Simulation summary

The (110) surface of rock-salt BaSe (space group Fm-3m) (11.6 Å film) was studied in r2SCAN, where its surface energy σ equals 0.69 J m⁻².
The (11-20) surface of Ga2Al2PAs3 (space group R3m) (3.9 Å film) was studied in r²SCAN+rVV10 (remark: doubtful: it includes the strain energy of another functional's geometry), where its surface energy σ equals 0.77 J m⁻².
The (110) surface of B2 NiAl (space group Pm-3m) (6.1 Å film) was studied in LDA (remark: doubtful: it includes the strain energy of another functional's geometry), where its surface energy σ equals 2.00 J m⁻².
The (001) surface of B27 titanium monosilicide (9.9 Å film) was studied in RPBE (remark: doubtful: it includes the strain energy of another functional's geometry), where its surface energy σ equals 2.31 J m⁻².